Calculated properties

amorphous Al<sub>2</sub>O<sub>3</sub> surface with an OH density of 7.2 nm⁻², HfCl4 adsorbed on a full inhibitor layer of bis(dimethylamino)dimethylsilane (bound by SiMe2(NMe2)2 + H* → SiC4H12N* + C2H7N; 1.8 per nm²), cell footprint 1.11 nm²
functional: r2SCAN+rVV10
remark: one patch of a glass that a learned potential made; the slab has a lower form
shortest distance from the molecule's Cl to the surface's Al: 2.84 Å
shortest distance from the molecule's Hf to the surface's O: 2.11 Å
height of the precursor's Hf above the undisturbed layer's top heavy atom: -1.3 Å
net Bader charge of the adsorbed molecule: -0.14 e